DFT results

At the BLYP level, chromium germanium carbide MAX phase (remark: in its own antiferromagnetic order) shows a net magnetic moment of 0.00 μB/atom.
At the PBE0 level, UO2 (space group Fm-3m) (remark: in its own antiferromagnetic order) shows a net magnetic moment of 0.00 μB/atom.